HSE06 hybrid DFT gives SnGeTe<sub>2</sub> (space group Cm) a computed widest gap near the Fermi level of 0.472 eV and a computed gap between filled and empty levels of 0.472 eV.

vdW-DF2 gives the (10-10) surface of MgYNi2Ga2 (space group P-3m1) (10.8 Å film) (remark: doubtful: it includes the strain energy of another functional's geometry) a surface energy of 1.23 J/m².

WC+SOC predicts that InGa<sub>3</sub>P<sub>4</sub> (space group Pm-3m) has a density of states within about 0.4 eV of the Fermi level of 0.463 states/eV per atom.

BEEF-vdW predicts that Pb at the Sn position (next to 10 Nb and 2 Ta) in Ta<sub>2</sub>Nb<sub>10</sub>Sn<sub>3</sub>As (space group Pmmm) (1/6 substitution) has a density of states within about 0.4 eV of the Fermi level of 1.010 states/eV per atom.